First-principles data

Boltzmann equation in r2SCAN+rVV10, with Hg's mass set to 24.3 predicts that orthorhombic Mg2HgTe3 (space group Imm2) (temperature: 300, mass of: Hg, mass: 24.3) has a share of the lattice thermal conductivity that is tunnelling between modes at 300 K by the Boltzmann equation in r2SCAN, with one element's mass changed of 2.63 %, a share of the heat-carrying phonons' scattering that is by four-phonon collisions at 300 K by the Boltzmann equation in r2SCAN, with one element's mass changed of 30.4 %, a free path beyond which half of the heat is carried at 300 K by the Boltzmann equation in r2SCAN, with one element's mass changed of 110.2 nm, a lattice thermal conductivity along a at 300 K by the Boltzmann equation in r2SCAN, with one element's mass changed of 4.39 W/(m K), a lattice thermal conductivity along b at 300 K by the Boltzmann equation in r2SCAN, with one element's mass changed of 3.54 W/(m K) and a lattice thermal conductivity along c at 300 K by the Boltzmann equation in r2SCAN, with one element's mass changed of 3.86 W/(m K).
Boltzmann equation in r2SCAN, with Hg's mass set to 24.3 gives tetragonal HgBeTe2 (space group I-42d) (temperature: 300, grain: 20, mass of: Hg, mass: 24.3) a share of the lattice thermal conductivity that is tunnelling between modes at 300 K by the Boltzmann equation in r2SCAN, with one element's mass changed of 2.05 %, a share of the heat-carrying phonons' scattering that is by four-phonon collisions at 300 K by the Boltzmann equation in r2SCAN, with one element's mass changed of 18.8 %, a free path beyond which half of the heat is carried at 300 K by the Boltzmann equation in r2SCAN, with one element's mass changed of 69.6 nm, a lattice thermal conductivity along a at 300 K by the Boltzmann equation in r2SCAN, with one element's mass changed of 5.55 W/(m K), a lattice thermal conductivity along b at 300 K by the Boltzmann equation in r2SCAN, with one element's mass changed of 5.55 W/(m K) and a lattice thermal conductivity along c at 300 K by the Boltzmann equation in r2SCAN, with one element's mass changed of 4.88 W/(m K).
Boltzmann equation in r2SCAN, with Te's mass set to 79 gives monoclinic Cu2Ga2Te3S (space group C2) (temperature: 300, mass of: Te, mass: 79.0) a share of the lattice thermal conductivity that is tunnelling between modes at 300 K by the Boltzmann equation in r2SCAN, with one element's mass changed of 1.51 %, a share of the heat-carrying phonons' scattering that is by four-phonon collisions at 300 K by the Boltzmann equation in r2SCAN, with one element's mass changed of 10.5 %, a free path beyond which half of the heat is carried at 300 K by the Boltzmann equation in r2SCAN, with one element's mass changed of 162.3 nm, a lattice thermal conductivity along a at 300 K by the Boltzmann equation in r2SCAN, with one element's mass changed of 6.86 W/(m K), a lattice thermal conductivity along b at 300 K by the Boltzmann equation in r2SCAN, with one element's mass changed of 6.05 W/(m K) and a lattice thermal conductivity along c at 300 K by the Boltzmann equation in r2SCAN, with one element's mass changed of 6.16 W/(m K).
Boltzmann equation in r2SCAN, with Be's mass set to 65.4 predicts that tetragonal Zn3BeS4 (space group I-42m) (temperature: 300, grain: 20, mass of: Be, mass: 65.4) has a share of the lattice thermal conductivity that is tunnelling between modes at 300 K by the Boltzmann equation in r2SCAN, with one element's mass changed of 0.67 %, a share of the heat-carrying phonons' scattering that is by four-phonon collisions at 300 K by the Boltzmann equation in r2SCAN, with one element's mass changed of 12.3 %, a free path beyond which half of the heat is carried at 300 K by the Boltzmann equation in r2SCAN, with one element's mass changed of 276.9 nm, a lattice thermal conductivity along a at 300 K by the Boltzmann equation in r2SCAN, with one element's mass changed of 26.92 W/(m K), a lattice thermal conductivity along b at 300 K by the Boltzmann equation in r2SCAN, with one element's mass changed of 26.92 W/(m K) and a lattice thermal conductivity along c at 300 K by the Boltzmann equation in r2SCAN, with one element's mass changed of 27.75 W/(m K).
Boltzmann equation in r2SCAN+rVV10, with P's mass set to 74.9 predicts that rhombohedral InGaAsP (space group R3m) (temperature: 300, mass of: P, mass: 74.9) has a share of the lattice thermal conductivity that is tunnelling between modes at 300 K by the Boltzmann equation in r2SCAN, with one element's mass changed of 0.34 %, a share of the heat-carrying phonons' scattering that is by four-phonon collisions at 300 K by the Boltzmann equation in r2SCAN, with one element's mass changed of 13.5 %, a free path beyond which half of the heat is carried at 300 K by the Boltzmann equation in r2SCAN, with one element's mass changed of 108.6 nm, a lattice thermal conductivity along a at 300 K by the Boltzmann equation in r2SCAN, with one element's mass changed of 19.11 W/(m K), a lattice thermal conductivity along b at 300 K by the Boltzmann equation in r2SCAN, with one element's mass changed of 19.11 W/(m K) and a lattice thermal conductivity along c at 300 K by the Boltzmann equation in r2SCAN, with one element's mass changed of 17.17 W/(m K).
Boltzmann equation in r2SCAN, with Cd's mass set to 200.6 gives orthorhombic Cd2ZnTe3 (space group Imm2) (temperature: 300, grain: 50, mass of: Cd, mass: 200.6) a share of the lattice thermal conductivity that is tunnelling between modes at 300 K by the Boltzmann equation in r2SCAN, with one element's mass changed of 1.55 %, a share of the heat-carrying phonons' scattering that is by four-phonon collisions at 300 K by the Boltzmann equation in r2SCAN, with one element's mass changed of 18.4 %, a free path beyond which half of the heat is carried at 300 K by the Boltzmann equation in r2SCAN, with one element's mass changed of 171.2 nm, a lattice thermal conductivity along a at 300 K by the Boltzmann equation in r2SCAN, with one element's mass changed of 3.99 W/(m K), a lattice thermal conductivity along b at 300 K by the Boltzmann equation in r2SCAN, with one element's mass changed of 3.36 W/(m K) and a lattice thermal conductivity along c at 300 K by the Boltzmann equation in r2SCAN, with one element's mass changed of 3.57 W/(m K).
Boltzmann equation in r2SCAN+rVV10, with Se's mass set to 32.1 predicts that triclinic As2OSe2 (space group P-1) (temperature: 300, mass of: Se, mass: 32.1) has a share of the lattice thermal conductivity that is tunnelling between modes at 300 K by the Boltzmann equation in r2SCAN, with one element's mass changed of 10.00 %, a share of the heat-carrying phonons' scattering that is by four-phonon collisions at 300 K by the Boltzmann equation in r2SCAN, with one element's mass changed of 8.0 %, a free path beyond which half of the heat is carried at 300 K by the Boltzmann equation in r2SCAN, with one element's mass changed of 21.1 nm, a lattice thermal conductivity along a at 300 K by the Boltzmann equation in r2SCAN, with one element's mass changed of 1.33 W/(m K), a lattice thermal conductivity along b at 300 K by the Boltzmann equation in r2SCAN, with one element's mass changed of 2.31 W/(m K) and a lattice thermal conductivity along c at 300 K by the Boltzmann equation in r2SCAN, with one element's mass changed of 1.20 W/(m K).
Boltzmann equation in r2SCAN+rVV10, with S's mass set to 79 gives tetragonal Mg2HgCdS4 (space group I-42m) (temperature: 300, mass of: S, mass: 79.0) a share of the lattice thermal conductivity that is tunnelling between modes at 300 K by the Boltzmann equation in r2SCAN, with one element's mass changed of 4.67 %, a share of the heat-carrying phonons' scattering that is by four-phonon collisions at 300 K by the Boltzmann equation in r2SCAN, with one element's mass changed of 25.3 %, a free path beyond which half of the heat is carried at 300 K by the Boltzmann equation in r2SCAN, with one element's mass changed of 16.3 nm, a lattice thermal conductivity along a at 300 K by the Boltzmann equation in r2SCAN, with one element's mass changed of 2.89 W/(m K), a lattice thermal conductivity along b at 300 K by the Boltzmann equation in r2SCAN, with one element's mass changed of 2.89 W/(m K) and a lattice thermal conductivity along c at 300 K by the Boltzmann equation in r2SCAN, with one element's mass changed of 1.60 W/(m K).
Boltzmann equation in r2SCAN, with Sc's mass set to 88.9 predicts that Sr6ScGa(BO3)6 (space group R-3) (temperature: 300, mass of: Sc, mass: 88.9) has a share of the lattice thermal conductivity that is tunnelling between modes at 300 K by the Boltzmann equation in r2SCAN, with one element's mass changed of 14.77 %, a share of the heat-carrying phonons' scattering that is by four-phonon collisions at 300 K by the Boltzmann equation in r2SCAN, with one element's mass changed of 5.7 %, a free path beyond which half of the heat is carried at 300 K by the Boltzmann equation in r2SCAN, with one element's mass changed of 27.9 nm, a lattice thermal conductivity along a at 300 K by the Boltzmann equation in r2SCAN, with one element's mass changed of 2.55 W/(m K), a lattice thermal conductivity along b at 300 K by the Boltzmann equation in r2SCAN, with one element's mass changed of 2.55 W/(m K) and a lattice thermal conductivity along c at 300 K by the Boltzmann equation in r2SCAN, with one element's mass changed of 3.16 W/(m K).
Boltzmann equation in r2SCAN, with Ag's mass set to 27 predicts that kesterite Ag2ZnGeS4 (space group I-4) (temperature: 300, mass of: Ag, mass: 27.0) has a share of the lattice thermal conductivity that is tunnelling between modes at 300 K by the Boltzmann equation in r2SCAN, with one element's mass changed of 13.93 %, a share of the heat-carrying phonons' scattering that is by four-phonon collisions at 300 K by the Boltzmann equation in r2SCAN, with one element's mass changed of 26.9 %, a free path beyond which half of the heat is carried at 300 K by the Boltzmann equation in r2SCAN, with one element's mass changed of 12.8 nm, a lattice thermal conductivity along a at 300 K by the Boltzmann equation in r2SCAN, with one element's mass changed of 1.53 W/(m K), a lattice thermal conductivity along b at 300 K by the Boltzmann equation in r2SCAN, with one element's mass changed of 1.53 W/(m K) and a lattice thermal conductivity along c at 300 K by the Boltzmann equation in r2SCAN, with one element's mass changed of 1.48 W/(m K).
Boltzmann equation in r2SCAN+rVV10, with Se's mass set to 16.7 predicts that tetragonal MgBeSe2 (space group I-42d) (temperature: 300, mass of: Se, mass: 16.7) has a share of the lattice thermal conductivity that is tunnelling between modes at 300 K by the Boltzmann equation in r2SCAN, with one element's mass changed of 1.20 %, a share of the heat-carrying phonons' scattering that is by four-phonon collisions at 300 K by the Boltzmann equation in r2SCAN, with one element's mass changed of 6.3 %, a free path beyond which half of the heat is carried at 300 K by the Boltzmann equation in r2SCAN, with one element's mass changed of 112.1 nm, a lattice thermal conductivity along a at 300 K by the Boltzmann equation in r2SCAN, with one element's mass changed of 21.23 W/(m K), a lattice thermal conductivity along b at 300 K by the Boltzmann equation in r2SCAN, with one element's mass changed of 21.23 W/(m K) and a lattice thermal conductivity along c at 300 K by the Boltzmann equation in r2SCAN, with one element's mass changed of 18.46 W/(m K).
Boltzmann equation in r2SCAN, with Ag's mass set to 63.5 predicts that tetragonal Ag2ZnSiTe4 (space group I-4) (temperature: 300, mass of: Ag, mass: 63.5) has a share of the lattice thermal conductivity that is tunnelling between modes at 300 K by the Boltzmann equation in r2SCAN, with one element's mass changed of 6.07 %, a share of the heat-carrying phonons' scattering that is by four-phonon collisions at 300 K by the Boltzmann equation in r2SCAN, with one element's mass changed of 23.4 %, a free path beyond which half of the heat is carried at 300 K by the Boltzmann equation in r2SCAN, with one element's mass changed of 49.3 nm, a lattice thermal conductivity along a at 300 K by the Boltzmann equation in r2SCAN, with one element's mass changed of 1.68 W/(m K), a lattice thermal conductivity along b at 300 K by the Boltzmann equation in r2SCAN, with one element's mass changed of 1.68 W/(m K) and a lattice thermal conductivity along c at 300 K by the Boltzmann equation in r2SCAN, with one element's mass changed of 1.59 W/(m K).